[RPBE ΔSCF on r2SCAN+rVV10 geometries] pristine NiSi(010) in the Pnma setting with b as the smallest lattice parameter, surface Ni atom (bonded to 4 Si, and to N of the adsorbate; 0.4 Å above the adsorbate-free surface's top heavy atom) beside intact adsorbed HfCp(NMe2)3, adsorbate coverage of 0.44 per nm² (remark: its lab check passed, but had no case like this; the thin slab distorts; the surface is metastable, as it has a lower form; its calibration, in a metal, may not carry over): Ni 2p3/2 core-level binding energy (CLBE, Fermi-level reference, aligned to one measured peak) = 853.01 eV